Calculated properties

We ran r2SCAN+rVV10 on triclinic C<sub>24</sub>H<sub>24</sub>MnN<sub>6</sub>O<sub>8</sub>S<sub>2</sub> (P-1) and found that its size of the S NMR quadrupolar coupling C<sub>Q</sub> is 4.42 MHz and its max. NQR freq. (S) is 2.36 MHz.

When Na3Tl3OsO8 (C2/m) is calculated with r2SCAN shifted to the HSE06 gap, the direct absorption onset at α = 10 μm⁻¹ is 1.29 eV, the direct-transition absorption coefficient α(589 nm) is 34 per μm and the ideal solar conversion efficiency of a 0.5 micron thick PV cell without phonon-assisted absorption is 26.9 %.

We ran r2SCAN on tetragonal ZrTiMn<sub>2</sub> (P4/mmm) and found that its optical dielectric constant (real part, 633 nm) is -0.32 and its imaginary part of the dielectric constant at a wavelength of 633 nm is 11.

We ran r2SCAN on orthorhombic BaCu<sub>2</sub>GeS<sub>4</sub> (I222) and found that its average Bader volume per Ba atom is 27.0 Å³, its average Bader volume per Cu atom is 16.4 Å³, its average Bader volume per Ge atom is 12.7 Å³ and its average Bader volume per S atom is 27.8 Å³.

We ran HSE06 on orthorhombic ScIn<sub>3</sub>F<sub>6</sub> (Fmmm) and found that its calculated energy band gap is 2.04 eV.

When orthorhombic La<sub>3</sub>ZnO<sub>6</sub> (Cmc2<sub>1</sub>) is calculated with r2SCAN, the average Bader volume per La atom is 18.8 Å³, the average Bader volume per Zn atom is 11.6 Å³ and the average Bader volume per O atom is 15.2 Å³.

We ran r2SCAN on orthorhombic Ti<sub>2</sub>Rh (Cmcm) and found that its reflection dip wavelength λ<sub>dip</sub> is 450 nm and its minimum reflectance of the dip is 48 %.

We ran r2SCAN on tetragonal Hf<sub>8</sub>Pd<sub>3</sub>In (P4/mmm) and found that its hyperbolic bandwidth is 0.00 eV and its mean imaginary part of the interband dielectric function from 800 to 2500 nm is 29.

We ran r2SCAN+rVV10 on trigonal SnBiSb (P3m1) and found that its unscreened Drude plasma frequency ħω_p is 9.75 eV, its smallest eigenvalue of the unscreened plasma frequency tensor is 9.66 eV, its lowest volume plasmon energy E<sub>p</sub> is 5.12 eV, its −Re(ε)/Im(ε) at a wavelength of 633 nm is 4.2, its opaque-surface solar absorptance α<sub>sol</sub> is 7 % and its visible transmittance T<sub>vis</sub> at a film thickness of 10 nm is 20 %.

We ran r2SCAN shifted to the HSE06 gap on orthorhombic CsKSnO<sub>3</sub> (Cmcm) and found that its direct absorption onset at α = 1 μm⁻¹ is 4.26 eV, its calculated optical absorption onset relative to E<sub>g</sub> is 0.45 eV, its direct absorption onset at α = 10 μm⁻¹ is 4.92 eV, its direct-transition absorption coefficient α(589 nm) is 0.00 per μm and its ideal solar conversion efficiency of a 0.5 micron thick PV cell without phonon-assisted absorption is 0.0 %.

We ran r2SCAN+rVV10 on Ta2WTe6 (C2/m) and found that its Ta–Te nearest-neighbor distance is 2.64 angstrom and its W–Te nearest-neighbor distance is 2.79 angstrom.

We ran r2SCAN on tetragonal CaTiPt (P4/nmm) and found that its bulk modulus B<sub>0</sub> is 75 GPa.

When monoclinic C<sub>23</sub>H<sub>15</sub>BrO (P2<sub>1</sub>) is calculated with r2SCAN+rVV10 shifted to the HSE06 gap, the refractive index (589 nm, 46° from c) is 1.90, the b-axis refractive index at 589 nm is 2.13 and the n(589 nm) at 23° from the a axis is 2.39.

We ran r2SCAN on Ag2PbGeS4 (Ama2) and found that its m<sub>e</sub>*[100] is 0.27 mₑ, its m<sub>e</sub>*[010] is 0.84 mₑ and its electron effective mass m<sub>e</sub>* along the c direction is 2.0 mₑ.

We ran HSE06 on KMnTiS3 (P-1) and found that its calculated energy band gap is 1.67 eV.

We ran r2SCAN+rVV10 on tetragonal Cs<sub>2</sub>TlCl<sub>4</sub> (I4/mmm) and found that its mean atomic volume is 36.0 Å^3/atom.